DFT results

r2SCAN + transition-state theory predicts that missing oxygen atom in amorphous In-Y oxide with an In-to-Y atomic ratio of 5:1 (site-averaged value) (remark: a learned potential made the glass; not checked against measurements) has a log10(k/s⁻¹) for the lowest-barrier vacancy jump at 100 °C, q = +2 of 4.4, a log10(k/s⁻¹) for the lowest-barrier vacancy jump at 250 °C, q = +2 of 6.9 and a log10(k/s⁻¹) for the lowest-barrier vacancy jump at 400 °C, q = +2 of 8.2.
r2SCAN on HSE06 geometries gives the (Mg_{Si} + P_{Si}) complex in 4H-carborundum [P63mc] (4H polytype, charge 0, spin 1/2, on the quasi-cubic site of Si and the quasi-cubic site of Si, about C1 symmetry, nucleus: Mg with 4 C at 2.06 to 2.19 Å, part of the defect, 2.19 Å from the atom with the most spin) (remark: the isotropic part lacks core polarization) a ²⁵Mg Fermi contact term a_iso of 3.92 MHz and an anisotropic ²⁵Mg hyperfine coupling constant b (A∥ = a + 2b) of -3.03 MHz.
PBEsol ΔSCF on r2SCAN+rVV10 geometries gives a surface O atom (bonded to 2 H and Ga; donating an H bond to O; 0.2 Å below the adsorbate-free surface's top heavy atom) beside reacted HCOOH (split into CHO2 (on Ga) and H (on O)) on hydroxylated β-Ga2O3(010) at a terminal OH coverage of 5.8 nm⁻² and a bridging OH coverage of 5.8 nm⁻² (adsorbed at an areal density of 0.73/nm²) (remark: its lab check passed, but had no case like this; other products may be lower) a binding energy Eb of the oxygen 1s level with respect to the vacuum level of the surface without adsorbates (calibrated to one measured line) of 538.38 eV and a binding energy offset of the oxygen 1s photoemission peak from the substrate's own peak of 2.61 eV.
harmonic transition-state theory on rev-vdW-DF2 gives CH3NC(CH3)NCH2(a) → CH3NC(CH3)NCH(a) + H(a) on RuAl(110)-Al/Ru (remark: this method missed its lab check on barriers) a log10 k_fwd (s⁻¹) at 200 °C of 13.0, a log10 k_fwd (s⁻¹) at 300 °C of 13.0, a log10 k_fwd (s⁻¹) at 400 °C of 13.1, a base-10 logarithm of the per-site reverse rate constant in s⁻¹ at 300 °C and unit coverages of 7.6 and a log10 of the reactive uptake coefficient per gas-surface collision at T = 300 °C of 0.0.
HSE06 + one-dimensional multiphonon theory predicts that the (O_{As} + V_{As}) complex in gallium monoarsenide (total magnetic moment 0 μB for q = +2 and 1 μB for q = +1, metastable configuration at q = +2) (remark: one charge is never the lowest (negative U); one vibration describes it poorly; such values missed their lab check badly, and real capture can be far faster) has a direct nonradiative multiphonon hole capture cross section at T = 300 K, initial charge state +1 of 1.6e-15 cm², a direct nonradiative multiphonon hole capture cross section at T = 150 K, initial charge state +1 of 1.1e-15 cm², a direct nonradiative multiphonon hole capture cross section at T = 450 K, initial charge state +1 of 1.7e-15 cm², a hole trapping coefficient at 300 K via direct multiphonon emission, trap charge state +1 prior to capture of 2.4e-08 cm³/s and a local Arrhenius activation energy of the cross-section for capturing a hole at charge +1, near 300 K of 0.01 eV.
r2SCAN-D4/SMD//B3LYP-D4 with no outer waters predicts that the aqueous conversion of [Sc(HSO4)(H2O)6]²⁺ (capped octahedral, singlet, ligand bound by 1 sulfuryl O, protonated at sulfuryl O) to [Sc(HSO4)(H2O)7]²⁺ (dodecahedral, singlet, ligand bound by 1 sulfuryl O, protonated at sulfuryl O) (balanced by liquid water; ligand, in any protonation state: sulfate) (remark: not checked against measurements) has a Gibbs energy change under standard-state conditions at 25 °C of 2.8 kJ mol⁻¹.
rev-vdW-DF2 predicts that c-CH2CH2CH2CH2CH2CH2CHCH/Ir(100) has a shortest C–Ir bond length between adsorbate and surface of 2.15 Å and a largest C-C bond length inside the adsorbate of 1.55 Å.
DD-r2SCAN gives the (Bi_{Si} + Si_{i}) complex in elemental silicon (ground-state configuration in each charge state) a lowest diagonal component of the elastic dipole tensor in its principal axes, for charge state +1 and a Fermi level at the valence band edge (positive if it swells the crystal) of 12.8 eV, a middle eigenvalue of the elastic dipole tensor, charge state +1, EF at the valence band maximum (positive for lattice expansion) of 15.4 eV and a P_max(q = +1, EF = E_VBM), largest eigenvalue of the elastic dipole tensor (positive = expansion) of 19.5 eV.
r2SCAN ΔSCF on r2SCAN+rVV10 geometries gives a C atom (in C3H9Si; bonded to 3 H and Si; C-Si 1.88 Å) of reacted SiMe3Cl (split into C3H9Si (on O) and Cl (on Ti)) on pristine (110) facet of rutile-type TiO2 (adsorbed at an areal density of 0.87/nm²) (remark: not checked against measurements; other products may be lower) a C 1s photoelectron line shift in binding energy, with C coordinated to 3 H and one Si in TMCS vapor set to zero of -0.61 eV, an initial-state component of the C 1s core-level shift (CLS) with respect to C bonded to 3 H and Si in the free SiMe3Cl molecule of 0.70 eV and a final-state (screening) part of the C 1s shift relative to C bonded to 3 H and Si in gaseous SiMe3Cl of -1.31 eV.
r2SCAN ΔSCF on r2SCAN+rVV10 geometries predicts that a Cl atom (bonded to Hf; one of 4 alike) of intact adsorbed HfCl4 on α-cristobalite SiO2(101) surface with 4.9 OCH3 groups per nm² (adsorbed at an areal density of 0.61/nm²) (remark: not checked against measurements) has a Cl 2p3/2 binding energy minus that of Cl bonded to Hf in gaseous HfCl4 of -3.10 eV, a Cl 2p3/2 BE shift, initial-state part (reference: Cl bonded to Hf in gas-phase HfCl4) of -2.20 eV and a final-state relaxation contribution to the Cl 2p3/2 chemical shift from chlorine bonded to hafnium in the free HfCl4 molecule of -0.90 eV.
rev-vdW-DF2 gives S in a subsurface interstitial site below the Si-terminated (011) face of RhSi in the MnP structure (axis convention b < a < c, θ(S) = 1.3 nm⁻², preferred site between 2.15 and 4.3 Å deep) (remark: this method missed its lab check on pure metals; a whole plane shifted sideways, so it may depend on the slab's size) an E_abs (S reference: H2S(g) − H2(g), exothermic if < 0) of 2.69 eV and an E − E(S on surface) of 3.74 eV.
DFT-r2SCAN gives an extra He atom in amorphous TaN (in one cell, at the most stable site, with nearby atoms N 2.16, N 2.30, N 2.33, N 2.41, Ta 2.49, Ta 2.65, Ta 2.97, Ta 3.01, Ta 3.06, Ta 3.09 Å away, without zero-point energy) (remark: not checked against measurements; a learned potential made the glass) a minimum solution energy per He atom, referenced to gaseous He of 0.89 eV.
HSE06 ΔSCF on r2SCAN+rVV10 geometries gives an O atom (in C3H9OSi; bonded to Si, and to Zr of the surface) of reacted SiMe3(OH) (split into C3H9OSi (on Zr) and H (on O)) on pristine (-111) facet of m-ZrO2 (adsorbed at an areal density of 0.75/nm²) (remark: not checked against measurements; other products may be lower) a core-level O 1s binding-energy shift (relative to O bonded to H and Si in gaseous SiMe3(OH)) of -3.00 eV.
PBEsol with a finer k-mesh on r2SCAN+rVV10 geometries predicts that an MFM capacitor at 0 V (ferroelectric: Pca21 Hf0.5Zr0.5O2 (111), both electrodes: Pt (111)) (6 cation planes thick, ordered alloy, fcc Pt strained to fit the film, abrupt single-domain model, polarization counted from cubic fluorite, with 1 O added for each outermost cation at its top interface, polarized toward the top interface) (remark: the same calculation in HSE06 missed its lab check; an electrode reconstructed) has an electron Schottky barrier height with polarization pointing away from the interface of 2.30 eV, an electron barrier height for polarization directed toward the interface of 2.95 eV, a hole SBH at the interface on the tail side of the polarization vector of 1.75 eV and a hole injection barrier at the electrode to which the polarization points of 1.10 eV.
r2SCAN+rVV10 gives the band of the torsion of CH3 bonded to three Ru (one mode per cell) at the reacting site after the step AlMe3 → AlMe2* + Me* on Ru(0001), with a quarter layer of O in hcp hollows (2×2) (1.0 nm² cell) (remark: not checked against measurements; the product may have lower forms) an infrared intensity per cell for polarization perpendicular to the surface of 0.0 km/mol.
HSE06 on r2SCAN geometries predicts that an In atom (bonded to 5 O at 2.00 to 2.25 Å) in glassy In2O3 (no defects, quench #7) (remark: such values missed their lab check, which had only other elements; a learned potential made the glass; the sign means little, as η is near 1) has a ¹¹⁵In quadrupolar coupling constant C_Q of 252 MHz.